Formula, Case, Theory, Remark, Result
bond-breaking step Al(C₂H₅)₂* → Al(C₂H₅)* + C₂H₅* on η2-CuAl(001) (b < c < a) terminated in Al/Cu, -, r2SCAN+rVV10//rev-vdW-DF2, the same calculation in rev-vdW-DF2 missed its lab check, reaction barrier measured from the adsorbed reactant 0.45 eV
Ta(HI)NI₃* decomposition to TaNI₃* and HI* over the N-terminated (10-11) facet of epsilon-TaN, -, r2SCAN+rVV10//rev-vdW-DF2, "the same calculation in rev-vdW-DF2 missed its lab check; only an estimate, as no saddle converged", reaction barrier measured from the adsorbed reactant 0.66 eV
decomposition of SiHCl₃* to SiCl₃* + H* over silicon-terminated tetragonal MoSi₂(112) with preadsorbed iodine (5.6 atoms/nm²), simulation cell of 1.24 nm² in the surface plane, rev-vdW-DF2, "this method missed its lab check on clean surfaces' barriers; the surface itself rearranges; the barrier may be too high, as the path starts above the reactants' lowest state; the layer rearranges into a higher form than its reference, and a lower one may exist; the search may have missed a lower arrangement of the layer", reaction barrier measured from the adsorbed reactant 2.18 eV
the reaction Hf(NH3)Br3* → Hf(HBr)(NH2)Br2* on Hf/N-terminated HfN(100), -, RPBE//rev-vdW-DF2, -, reaction barrier measured from the adsorbed reactant 1.63 eV
surface reaction cyclo[CH₂CH₂CH₂CHCH](ads) → cyclo[CH₂CH₂CHCHCH](ads) + H(ads) on Ir(100), -, rev-vdW-DF2, this method missed its lab check, reaction barrier measured from the adsorbed reactant 0.38 eV; E_TS relative to the gas-phase reactant -1.47 eV
"loss of one Cl atom from adsorbed MoO₂Cl₂ to the Mo(110) surface, leaving MoO₂Cl* and Cl*, at an oxygen precoverage of 10.7 atoms per nm²", simulation cell of 1.12 nm² in the surface plane, RPBE//rev-vdW-DF2, "the layer rearranges into a higher form than its reference, and a lower one may exist; an adsorbed state may be short-lived; it may split as it lands; the layer has a lower arrangement that the search missed; the saddle has no imaginary mode on a rigid slab; DFT didn't follow the whole path", reaction barrier measured from the adsorbed reactant 0.04 eV
the reaction SiH3CH3* → CH3* + SiH3* on Ru/Si-terminated CsCl-type RuSi(110) precovered with 3.1 PF3 per nm², 0.97 nm² cell, RPBE//rev-vdW-DF2, it may split as it lands; the surface itself rearranges, reaction barrier measured from the adsorbed reactant 1.48 eV
reaction Ru(Me-amd)2(CO)2* → Ru(Me-amd)2(CO)* + CO* on Al-terminated RuAl(100) precovered with 2.5 CH3 per nm², "1.61 nm² cell, Me-amd: N,N'-dimethylacetamidinate", rev-vdW-DF2, "this method missed its lab check on clean surfaces' barriers; the barrier may be far too high, as the path may not begin at the reactant's lowest pose; the saddle has no imaginary mode on a rigid slab; DFT didn't follow the whole path", "reaction barrier measured from the adsorbed reactant 1.18 eV; transition-state energy relative to that on the clean surface, both referenced to the gas phase -0.33 eV"
decomposition of Ni(CH₂CHCH₂)₂* to Ni(CH₂CHCH₂)(CH₂CHCH)* + H* over Ni/Si-terminated NiSi(111) in the presence of preadsorbed atomic chlorine (5.2 atoms/nm²), simulation cell of 1.16 nm² in the surface plane, RPBE//rev-vdW-DF2, "the layer rearranges into a higher form than its reference, and a lower one may exist; the barrier may be too high, as the path starts above the reactants' lowest state; the search may have missed a lower arrangement of the layer; the reactant is unbound in this method, so this means little", reaction barrier measured from the adsorbed reactant 1.30 eV
reaction Ti(N(CH3)2)4* → Ti(CH3NCH2)(N(CH3)2)3* + H* on Si/Ti-terminated C54-TiSi2(131) (axes a < b < c), -, optB88-vdW//rev-vdW-DF2, the same calculation in rev-vdW-DF2 missed its lab check, reaction barrier measured from the adsorbed reactant 0.99 eV; E_TS relative to the gas-phase reactant -1.90 eV
the reaction AlH(Cp)* → Al(Cp)* + H* on Al-terminated Ni2Al3(10-11), -, rev-vdW-DF2, this method missed its lab check, reaction barrier measured from the adsorbed reactant 0.24 eV
the reaction Ru(CH2CHCHCH2)(PhEt)* → Ru(CH2CHCHCH2)* + PhEt* on Ru(10-15) precovered with 11.8 H per nm², "1.69 nm² cell, PhEt: ethylbenzene", RPBE//rev-vdW-DF2, "an adsorbate's ring lies on the surface, and has nearly left its metal", reaction barrier measured from the adsorbed reactant 0.15 eV
reaction SiH3CH3* → CH3* + SiH3* on Ni-terminated δ-Ni2Si(100) (axes b < a < c) precovered with 2.9 CH2CHCH2 per nm², simulation cell of 1.05 nm² in the surface plane, optB88-vdW//rev-vdW-DF2, "the same calculation in rev-vdW-DF2 missed its lab check on clean surfaces' barriers; the layer rearranges into a higher form than its reference, and a lower one may exist; the barrier may be too high, as the path starts above the reactants' lowest state; an earlier saddle may be higher", reaction barrier measured from the adsorbed reactant 1.26 eV; activation energy of the reverse reaction from the separately adsorbed products 0.85 eV
the reaction CH3CH2CH* → CH3CH2C* + H* on Si-terminated Mo5Si3(110), -, rev-vdW-DF2, this method missed its lab check, reaction barrier measured from the adsorbed reactant 0.53 eV
"loss of one F atom from adsorbed AlF₃ to the surface, forming AlF₂* and F*, on Al-terminated NiAl(100)", -, r2SCAN+rVV10//rev-vdW-DF2, the same calculation in rev-vdW-DF2 missed its lab check, reaction barrier measured from the adsorbed reactant 0.59 eV; E_TS relative to the gas-phase reactant -2.52 eV
"loss of one H atom from adsorbed CH₃CH(CH₃)OH to the Rh(111) surface, leaving CH₃CH(CH₃)O* and H*, at a fluorine precoverage of 9.9 atoms per nm²", simulation cell of 1.01 nm² in the surface plane, RPBE//rev-vdW-DF2, -, "reaction barrier measured from the adsorbed reactant 1.66 eV; transition-state energy relative to that on the clean surface, both referenced to the gas phase 0.40 eV"
the reaction CH3C(O)CHCCH2* → CH3C(O)CHCCH* + H* on Sc/Si-terminated ScSi(010) (axes c < a < b), -, optB88-vdW//rev-vdW-DF2, the same calculation in rev-vdW-DF2 missed its lab check, reaction barrier measured from the adsorbed reactant 0.93 eV; E_TS relative to the gas-phase reactant -2.92 eV
"surface reaction Ti(CH₃)Cl₃_ads → TiCl₃_ads + CH₃_ads on Al₃Ti(110), Al termination", -, r2SCAN+rVV10//rev-vdW-DF2, the same calculation in rev-vdW-DF2 missed its lab check; the program warned about an electronic state, reaction barrier measured from the adsorbed reactant 0.59 eV; E_TS relative to the gas-phase reactant -1.74 eV
"ZrBr₂(ads) → ZrBr(ads) + Br(ads) on clean Si-terminated ZrSi₂(021), axes c < a < b", -, RPBE//rev-vdW-DF2, -, reaction barrier measured from the adsorbed reactant 0.77 eV
Al(CH₃)₂Cl* → Al(CH₃)₂* + Cl* on Al/Cu-terminated θ-CuAl₂(101), -, RPBE//rev-vdW-DF2, -, reaction barrier measured from the adsorbed reactant 0.06 eV; E_TS relative to the gas-phase reactant -0.42 eV
reaction Zr(cyclo[C(CH2)CHCHCHCH])* → Zr* + cyclo[C(CH2)CHCHCHCH]* on Al-terminated D023-ZrAl3(110), -, r2SCAN+rVV10//rev-vdW-DF2, the same calculation in rev-vdW-DF2 missed its lab check; a much lower path may exist, reaction barrier measured from the adsorbed reactant 2.77 eV
the reaction SiH2Cl2* → SiHCl2* + H* on Si-terminated IrSi(011) (axes b < a < c) precovered with 19.1 Ir per nm², 1.57 nm² cell, rev-vdW-DF2, this method missed its lab check on clean surfaces' barriers; the surface itself rearranges; it may split as it lands; the saddle is mainly another motion than the bond's breaking, reaction barrier measured from the adsorbed reactant 0.10 eV
SiHF* dissociation to SiH* + F* on the CoSi₂(110) surface exposing both Co and Si, -, rev-vdW-DF2, this method missed its lab check, reaction barrier measured from the adsorbed reactant 0.65 eV
reaction Pt(CH3)3(Cp)* → Pt(cyclo[CCHCHCHCH])(CH3)3* + H* on Si-terminated PtSi(011) (axes b < a < c) precovered with 5.7 Cl per nm², simulation cell of 1.58 nm² in the surface plane, optB88-vdW//rev-vdW-DF2, "the same calculation in rev-vdW-DF2 missed its lab check on clean surfaces' barriers; the surface itself rearranges; the layer rearranges into a higher form than its reference, and a lower one may exist", reaction barrier measured from the adsorbed reactant 1.31 eV; E_TS relative to the gas-phase reactant 0.70 eV
SiHCl* → SiCl* + H* on Si-precovered Co/Si-terminated CoSi(100) (13.7 Si/nm²), simulation cell of 1.17 nm² in the surface plane, r2SCAN+rVV10//rev-vdW-DF2, the same calculation in rev-vdW-DF2 missed its lab check on clean surfaces' barriers; the surface itself rearranges; the slab's lower magnetic state isn't used, "reaction barrier measured from the adsorbed reactant 0.53 eV; activation energy of the reverse reaction from the separately adsorbed products 1.22 eV; transition-state energy relative to that on the clean surface, both referenced to the gas phase 0.96 eV"